| Formula | Symmetry | Method | Hole mass (harmonic mean over directions) [m_e] |
|---|---|---|---|
| BaTeI | Immm | PBEsol+D3(BJ) | 1.307 |